DFT results

HSE06 run on Sr2AuCoSi2 [P-4m2] (remark: not the ground state) finished: N(E) within ~0.2 eV of EF = 0.381 states/eV per atom, electron spin polarization in an energy window around EF = -0.14 %, highest spin moment of any atom = 1.924 μB
PBEsol run on Zr6PtSb2 [P-62m] finished: N(E) within ~0.4 eV of EF = 0.730 states/eV per atom
rVV10 run on Sn3S4Se2 [C2/m] (remark: without LO-TO splitting) finished: highest phonon wavenumber at q = 0 (without LO–TO splitting) = 294 1/cm
r2SCAN run on Ga3Al2N4P [Cm], +1% biaxial strain in the (010) plane (remark: without LO-TO splitting) finished: highest phonon wavenumber at q = 0 (without LO–TO splitting) = 679 1/cm